First-principles data

Q: What does DFT (PBE) give for ordered Al0.5In0.5GaO3 [#8] (remark: doubtful)?
A: The directional harmonic mean hole mass ⟨1/mh*⟩⁻¹ is 0.788 mₑ.

Task: estimate the DFT (r2SCAN) result for rock-salt CaS.
Answer: directional harmonic mean hole mass ⟨1/mh*⟩⁻¹ 0.524 mₑ

Q: What does DFT (PBEsol) give for Ca4BiSbO [#107]?
A: The directional harmonic mean hole mass ⟨1/mh*⟩⁻¹ is 0.220 mₑ.

Task: estimate the DFT (r2SCAN) result for Sr2ZrSnO6 [#127] (remark: doubtful).
Answer: directional harmonic mean hole mass ⟨1/mh*⟩⁻¹ 2.217 mₑ

Q: What does revPBE+D3 give for NaInO2 [#166] (remark: doubtful)?
A: The directional harmonic mean hole mass ⟨1/mh*⟩⁻¹ is 1.642 mₑ.

Task: estimate the DFT (PBEsol) result for ordered CdSe0.5Te0.5 [#8].
Answer: directional harmonic mean hole mass ⟨1/mh*⟩⁻¹ 0.125 mₑ

Task: estimate the rev-vdW-DF2 result for MgZn2O3 [#156] (under 4 GPa pressure).
Answer: directional harmonic mean hole mass ⟨1/mh*⟩⁻¹ 0.629 mₑ

Task: estimate the DFT (PBE) result for ordered ZnS0.25Se0.5Te0.25 [#156] (remark: doubtful: the gap is so narrow that the bands may be inverted).
Answer: directional harmonic mean hole mass ⟨1/mh*⟩⁻¹ 0.248 mₑ

Q: What does DFT (PBEsol) give for Sn2SiGeO8 [Immm] (+1% biaxial strain in the (001) plane)?
A: The directional harmonic mean hole mass ⟨1/mh*⟩⁻¹ is 1.403 mₑ.

Q: What does rev-vdW-DF2 give for B2Se3 [R-3c]?
A: The directional harmonic mean hole mass ⟨1/mh*⟩⁻¹ is 0.457 mₑ.

Task: estimate the DFT (PBE) result for NaAsSeTe [#156].
Answer: directional harmonic mean hole mass ⟨1/mh*⟩⁻¹ 0.213 mₑ

Task: estimate the DFT (PBE) result for LiBiTe2 [R3m].
Answer: directional harmonic mean hole mass ⟨1/mh*⟩⁻¹ 0.375 mₑ

Task: estimate the DFT (PBEsol) result for ordered K0.5Li0.5NbO3 [#155] (under 16 GPa pressure).
Answer: directional harmonic mean hole mass ⟨1/mh*⟩⁻¹ 1.539 mₑ

Task: estimate the DFT (PBE) result for Cu2Nb2O7 [#5].
Answer: directional harmonic mean hole mass ⟨1/mh*⟩⁻¹ 3.174 mₑ and largest local spin magnetic moment μ_spin 0.553 Bohr magnetons

Task: estimate the DFT (PBEsol) result for MgZnO2 [P3m1] (+1% biaxial strain in the (0001) plane).
Answer: directional harmonic mean hole mass ⟨1/mh*⟩⁻¹ 0.891 mₑ, strain energy 1.341 meV per atom and half-trace of the in-plane stress tensor (compression negative) 1.901 GPa

Task: estimate the DFT-LDA result for P2O3 [Fd-3m].
Answer: directional harmonic mean hole mass ⟨1/mh*⟩⁻¹ 3.497 mₑ